Computed values

Task: estimate the PBE0-D3(BJ) result for gaseous SnCl2(NMe3).
Answer: μ 6.08 D, HOMO level -6.96 eV, theoretical HOMO/LUMO gap, ΔEH-L 5.88 eV, zero-point vibrational energy 329.2 kJ/mol, S°(298 K) 430 J/(mol K) and harmonic vibrational frequency of the most intense IR band 3027 cm⁻¹

Q: What does PBE0-D3(BJ) give for gaseous Si(NMe2)3(Me-amd) (Me-amd: N,N'-dimethylacetamidinato)?
A: The μ is 2.50 D, the HOMO level is -6.08 eV, the theoretical HOMO/LUMO gap, ΔEH-L is 5.76 eV, the zero-point vibrational energy is 1004.6 kJ/mol, the S°(298 K) is 637 J/(mol K) and the harmonic vibrational frequency of the most intense IR band is 1700 cm⁻¹.

Task: estimate the PBE0-D3(BJ) result for gaseous Cu(dmap)2 (dmap: 1-dimethylamino-2-propoxo).
Answer: μ 0.18 D, HOMO level -5.54 eV, theoretical HOMO/LUMO gap, ΔEH-L 4.61 eV, zero-point vibrational energy 907.8 kJ/mol, S°(298 K) 567 J/(mol K) and harmonic vibrational frequency of the most intense IR band 3009 cm⁻¹

Task: estimate the scalar-relativistic r²SCAN result for an isolated neutral As–Xe atom pair (lowest state found, positive when the dipole vector (− to +) points toward Xe).
Answer: μ at 2.2 Å separation 3.36 D, μ at 2.4 Å separation 3.19 D, μ at 2.6 Å separation 1.73 D, μ at 2.8 Å separation 1.38 D, μ at 3 Å separation 1.03 D and μ at 3.25 Å separation 0.66 D

Task: estimate the PBE0-D3(BJ) result for gaseous GeCl4(PMe3).
Answer: μ 8.12 D, HOMO level -7.71 eV, theoretical HOMO/LUMO gap, ΔEH-L 5.46 eV, zero-point vibrational energy 315.7 kJ/mol, S°(298 K) 505 J/(mol K) and harmonic vibrational frequency of the most intense IR band 382 cm⁻¹

Q: What does PBE0-D3(BJ) give for gaseous La(OSiMe3)3?
A: The μ is 4.22 D, the HOMO level is -7.46 eV, the theoretical HOMO/LUMO gap, ΔEH-L is 6.04 eV, the zero-point vibrational energy is 901.8 kJ/mol, the S°(298 K) is 785 J/(mol K) and the harmonic vibrational frequency of the most intense IR band is 916 cm⁻¹.

Task: estimate the PBE0-D3(BJ) result for gaseous GaH3(NCMe) (NCMe: acetonitrile).
Answer: μ 7.47 D, HOMO level -7.30 eV, theoretical HOMO/LUMO gap, ΔEH-L 6.55 eV, zero-point vibrational energy 176.1 kJ/mol, S°(298 K) 343 J/(mol K) and harmonic vibrational frequency of the most intense IR band 1934 cm⁻¹

Task: estimate the PBE0-D3(BJ) result for gaseous SiCp(NMe2)3.
Answer: μ 1.22 D, HOMO level -5.74 eV, theoretical HOMO/LUMO gap, ΔEH-L 5.43 eV, zero-point vibrational energy 875.3 kJ/mol, S°(298 K) 570 J/(mol K) and harmonic vibrational frequency of the most intense IR band 1021 cm⁻¹